Task: estimate the TASK on r2SCAN geometries result for Mg-doped InP (F-43m, 3.1×10²⁰ cm⁻³, 1.56% of In sites substituted) (regular array of uncharged dopant atoms, r2SCAN+rVV10-optimized cell of the undoped host, spin-orbit effects omitted) (remark: not checked against measurements).
Answer: band velocity relative to the undoped band's (corrected for the array's band folding, at the Fermi surface) 0.97, spectral weight kept by the unfolded band (at the Fermi surface) 98 %, share of the band on Mg (at the Fermi surface) 0.2 % and share of the band on the replaced atom before doping (at the Fermi surface) 0.4 %